DFT results

compound; symmetry; case; method; remark; result
polar orthorhombic (Pca21) HfO2 with Gd on 6.25% of the cation sites, Sc on 6.25% of the cation sites and compensating vacancies on 3.12% of the O sites; -; stress-free, one quasi-random Hf28Gd2Sc2O62 cell, single domain, axis 1 the long one and 3 along the polarization as counted from fluorite; DFT-LDA; not checked against measurements; "piezoelectric stress constant e33 -1.22 C/m2; piezoelectric stress constant e31 -0.63 C/m2; piezoelectric stress constant e32 -1.20 C/m2; piezoelectric stress constant e15 0.02 C/m2; piezoelectric stress constant e24 0.68 C/m2"
dissociative attachment of a free electron to HOI (gas phase, products OH⁻ and I); -; -; B2GP-PLYP-D3(BJ)//ωB97X-D3(BJ); not checked against measurements; thermodynamic threshold energy at 0 K 0.18 eV
amorphous InGaZnO4; -; O atom (neighbours Ga at 1.83 Å (which has 4 O), Zn at 2.07 Å (5 O), In at 2.25 Å (6 O)), defect-free, quenched sample 5, 1 eV broadening, energy scale calibrated to ZnO's measured peak; r2SCAN with half a core hole; "not checked against measurements; a learned potential made the glass"; "O K-edge absorption cross section at the 1st of 3 peaks 1.24 Mb; O K-edge XAS intensity at the top of peak 2 of 3 (as a cross section) 0.85 Mb; O K-edge NEXAFS cross section at the 3rd of 3 maxima 0.38 Mb"
aqueous cleavage of the Si-O bond of SiF3-OH by OH⁻; -; 3 additional explicit H₂O, etchant at 1 mol L⁻¹, associative reaction path; r2SCAN-D4/SMD//B3LYP-D4; this method missed its lab check; "free energy of the pre-reaction complex with respect to the isolated reactants at 25 °C -47.6 kJ mol⁻¹; first transition-state Gibbs energy referenced to infinitely separated reactants (silicon–oxygen bond formation and 2 hydrogen transfers, 25 °C) -10.7 kJ mol⁻¹; relative Gibbs energy of intermediate 1 (adduct, 25 °C, separated reactants = 0) -72.8 kJ mol⁻¹; Gibbs free energy change ΔG on going from the separated reactants to the second TS (Si–O bond formation) at 25 °C -34.9 kJ mol⁻¹; G(INT2, adduct) − G(separated reactants) at 25 °C -38.6 kJ mol⁻¹; G(TS3, 2 H transfers) − ΣG(isolated reactants) at 25 °C -17.7 kJ mol⁻¹"
elementary step CH₃NH₂* + * → CH₃* + NH₂* on Mo(111); -; -; harmonic transition-state theory on rev-vdW-DF2; this method missed its lab check on barriers; "log10 of the rate constant of the forward reaction in s⁻¹ at 200 °C -2.2; log10 of the rate constant of the forward reaction in s⁻¹ at 300 °C 0.5; log10 of the rate constant of the forward reaction in s⁻¹ at 400 °C 2.3; log10 of the reverse rate constant in s⁻¹ at 300 °C, per site at unit coverages -8.9; log10 of the reactive uptake coefficient per gas-surface collision at T = 300 °C -5.1"
cyclo[CH2CH2CH2CH2CH2] adsorbed on Hf/N-terminated HfN(100); -; -; rev-vdW-DF2; the program warned about an electronic state; "ZPE change on adsorption -0.03 eV; Bader net charge Q_ads -0.10 e; change in work function due to adsorption of one adsorbate per 1.03 nm² -0.41 eV; highest harmonic vibrational frequency of the adsorbate 3000 1/cm"
Ge–O bond cleavage in Ge(OH)₃-OGe(OH)₃ (GeO₂ cluster model) by two HF molecules in aqueous solution; -; explicit solvation by 3 extra waters, 1 molar etchant in preassociated form, associative channel; ωB97M-V/SMD//B3LYP-D4; "this method missed its lab check; the change with temperature is unreliable"; "Δ‡G at 80 °C (greatest increase from the reactants or any preceding local minimum) 48.4 kJ mol⁻¹; lg(k/s⁻¹) per bond from Eyring theory at 80 °C and c(preassociated etchant) = 1 mol/L 5.7"
beta-Si3N4; P63/m; Ta on Si's site, in its lowest form at each charge; DD-r2SCAN; not checked against measurements; "lowest principal elastic dipole moment at charge +1 and EF = Ev (positive sign: defect expands the lattice) 10.9 eV; P2 (principal elastic dipole components ordered P1 ≤ P2 ≤ P3, positive = expansive), q = +1, EF = E_VBM 16.7 eV; P_max(q = +1, EF = E_VBM), largest eigenvalue of the elastic dipole tensor (positive = expansion) 19.0 eV"
clean Si(001) 2×1; -; reaction P2(g) → P2* (adsorption of a growth species), in-plane supercell area 2.36 nm²; rev-vdW-DF2//r2SCAN+rVV10; not checked against measurements; adsorption energy E(surface + adsorbate) − E(surface) − E(free adsorbate) -3.37 eV
La on Zr's site in a stack of orthorhombic Hf0.5Zr0.5O2 between W(001) electrodes with 6.0 more O per nm²; -; 2.7 Å from the electrode's outer plane at interface 1, at a site bonded to 7 O, 7.5×10¹³ per cm²; HSE06 hybrid DFT; one site in one model; "Bader electrons gained by the electrode from the defect -0.62; Bader charge on La 2.13 e"
wurtzite GaN; P63mc; interstitial Ni, net spin 2 μB at charge +2 and 1 μB at charge +1; r2SCAN meta-GGA; this method missed its lab check; "ε(2+/1+) − Ev 0.74 eV; Ec − ε(2+/1+) 1.62 eV"
copper at the coincidence-lattice interface of rhodium (111) with the titanium-terminated (111) face of TiN; -; area per solute 1.00 nm², supercell with 16:13 surface cells, rotation angle 13.9°, in-plane strains in TiN of -0.4% and -0.4%; GGA-PBEsol; "the same calculation in r2SCAN missed its lab check; an idealized interface, with no sites tried inside the TiN; the conductor would break within itself first"; Rice-Wang embrittlement energy per solute atom, signed negative for embrittlers and positive for cohesion enhancers, solute ending up on the TiN fracture surface 0.07 eV
gas-phase dissociation Si(O)MeF → SiMeF + O; -; -; ωB97M-V//ωB97X-D3(BJ); not checked against measurements; bond dissociation energy at 0 K 6.13 eV
bcc tantalum; -; substitutional Zr (Zr_Ta); r2SCAN meta-GGA; the same calculation in PBEsol missed its lab check; "trace of the relaxation volume tensor 4.0 Å³; formation energy sensitivity to equibiaxial tensile strain in the (110) plane, ∂E_form/∂ε -48 meV/%; strain derivative of the defect formation energy under uniaxial tension along [100] -13 meV/%"
third transition state in the aqueous cleavage of the Si-N bond of Si(OH)3-NHSiH3 (a cluster model of silicon nitride) by NH2OH (by its O); -; "3 further explicit waters, etchant at 1 mol/L, associative path; at this point: Si-N breaks"; ωB97M-V/SMD//B3LYP-D4; -; "WBI of the Si–N bond to the leaving group 0.18; charge of the central Si in Knizia's intrinsic atomic orbital scheme 1.89 e; IAO atomic charge on the departing N atom -0.98 e"
Mo-doped Σ9 (114)[11̄0] symmetric tilt grain boundary in bcc W; -; A = 0.85 nm² per solute; GGA-PBEsol; only its sign in r2SCAN was checked against measurements; ΔW_sep per solute atom (Rice-Wang), as-cleaved solute site, negative for embrittlement -0.09 eV